Crystal	System	Functional	Remark	Q_Bader of C (ground state) [e]	Bader atomic charge q(C) in the core-hole final state, hole charge counted [e]	Core-hole-induced increase in the adsorbate's Bader electron count (overestimates CT)
Cl-terminated Si0.5Ge0.5(100)-(2×1) (one Cl per dimer atom)	C atom (in CH3; bonded to 3 H, and to Ge of the surface) of reacted AlMe2(OiPr) (split into C4H10AlClO (with Cl from the slab, with no bond to the surface) and CH3 (on Ge)), coverage 0.82 per nm²	r²SCAN on r²SCAN+rVV10 geometries	one random arrangement of the alloy; other products may be lower	-0.47	-1.24	0.48